| crystal | symmetry | case | theory | calculated band gap [eV] |
|---|---|---|---|---|
| Nb2Mo2C3 | R3m | 4 + 4 superlattice | r2SCAN meta-GGA | 0.00 |